r²SCAN+rVV10 with HSE06 band edges gives orthorhombic Pd3S(001) on a cubic Bi2Sn2O7(110) substrate (remark: this method failed a lab check: a barrier's change between two metals on one substrate) an n-type barrier height of 0.91 eV. r²SCAN+rVV10 with HSE06 band edges gives rhombohedral Sb(0001) on a tetragonal TlInSe2(110) substrate (remark: this method failed a lab check: a barrier's change between two metals on one substrate) an n-type barrier height of 0.45 eV. r²SCAN with HSE06 band edges predicts that Mg2La on AlGaAs2(001) (remark: this method failed its lab check) has an n-type barrier height of 0.43 eV and a p-type barrier height of 1.31 eV. r²SCAN+rVV10 with HSE06 band edges predicts that monolayer Bi2Se3 on Au(110) (remark: this method failed a lab check: a barrier's change between two contacts, against spectra) has an n-type barrier height of -0.895 eV. r²SCAN+rVV10 with HSE06 band edges gives CoAl(110) on a LiAlO2(100) substrate an n-type barrier height of 2.97 eV. r²SCAN+rVV10 with HSE06 band edges predicts that hexagonal MoN(10-10) on a rock-salt NiO(100) substrate (remark: this method failed a lab check: a barrier's change between two metals on one substrate) has an n-type barrier height of 1.51 eV and a p-type barrier height of 3.11 eV. r²SCAN+rVV10 with HSE06 band edges gives the 1L BiOI/ZrTe2 interface (remark: this method failed a lab check: a barrier's change between two contacts, against spectra) an n-type barrier height of 0.094 eV. r²SCAN with HSE06 band edges predicts that a Gd/In2AsP(001) Schottky contact (remark: this method failed a lab check: a barrier's change between two contacts on one III–V crystal; this method failed a lab check: a barrier's change between two nitrides or other such compounds on Si or Ge; 4f levels left out) has an n-type barrier height of -0.18 eV and a p-type barrier height of 0.93 eV. r²SCAN+rVV10 with HSE06 band edges gives monolayer Bi2Se3 on Ir(111) (remark: this method failed a lab check: a barrier's change between two contacts, against spectra) an n-type barrier height of -0.767 eV. r²SCAN+rVV10 with HSE06 band edges predicts that Cr(110) on a LaInO3(010) substrate (remark: the interface didn't stay intact) has an n-type barrier height of 0.78 eV. r²SCAN+rVV10 with HSE06 band edges predicts that CrB-type TaB(010) on a fluorite-type RaF2(111) substrate (remark: this method failed a lab check: a barrier's change between two metals on one substrate) has an n-type barrier height of 2.67 eV and a p-type barrier height of 5.13 eV. r²SCAN+rVV10 with HSE06 band edges gives Pt3Sn(111) on a LiTaO3(11−20) substrate an n-type barrier height of 1.80 eV. r²SCAN+rVV10 with HSE06 band edges predicts that orthorhombic Mo2C(010) on an orthorhombic SiS2(010) substrate (remark: this method failed a lab check: a barrier's change between two metals on one substrate) has an n-type barrier height of 1.52 eV and a p-type barrier height of 2.35 eV. r²SCAN with HSE06 band edges gives a CuAl2/AlGaN2(0001) Schottky contact (remark: this method failed its lab check) an n-type barrier height of 1.57 eV and a p-type barrier height of 2.62 eV. r²SCAN+rVV10 with HSE06 band edges gives Pd(001) on an α-silicon nitride-structured Si3N4(10−10) substrate an n-type barrier height of 4.31 eV. r²SCAN+rVV10 with HSE06 band edges gives Fm-3m TiC(100) on Cmcm TlI(010) (remark: this method failed a lab check: a barrier's change between two metals on one substrate) an n-type barrier height of 1.11 eV.